First-principles data

Pd6Pt3Al [P21/m] by r2SCAN => aluminum electric field gradient (Vzz) 0.75 ×10²¹ V/m², ηQ(Al) 0.93, magnitude of the Al quadrupole coupling constant 2.66 MHz, highest ν_NQR(Al) 0.711 MHz
MgPdAl2 [Pnma, #62] by r2SCAN => formation energy -0.55 eV/atom
C8H7NS [P2_1, #4] by r²SCAN+rVV10 => nitrogen electric field gradient (Vzz) -7.10 ×10²¹ V/m², ηQ(N) 0.65, magnitude of the N quadrupole coupling constant 3.51 MHz, highest ν_NQR(N) 3.20 MHz, sulfur electric field gradient (Vzz) -25.2 ×10²¹ V/m², ηQ(S) 0.79
Pb2CdOsO6 [P2_1/c, #14] by r2SCAN => ρλ along the worst axis 62.8 ×10⁻¹⁶ Ω m², spin polarization of the current 100 %
CaIr2Ga2 [I4/mmm, #139] by r2SCAN => L* 82, colour parameter a* 0.00, CIELAB b* 3, colour coordinate C* (CIELAB) 3
Li5USe5 [C2/m, #12] by r²SCAN shifted to the HSE06 gap => refractive index n for 589 nm light polarised at 32° to the c axis 2.98, refractive index at 589 nm for light polarized at 52° to a 3.39, refractive index n at 9° from [010] (λ = 589 nm) 3.77
Mg2PtSn2 [P-1, #2] by r2SCAN => Pt 5d partial density of states at the Fermi level per eV per Pt atom 0.21, Sn 5s partial density of states at the Fermi level per eV per Sn atom 0.046, Sn 5p partial density of states at the Fermi level per eV per Sn atom 0.52
Ti3Pd2Zn2 [R-3m, #166] by r2SCAN => Bader partial charge averaged over Ti sites 1.08 e, Bader partial charge averaged over Pd sites -1.32 e, Bader partial charge averaged over Zn sites -0.29 e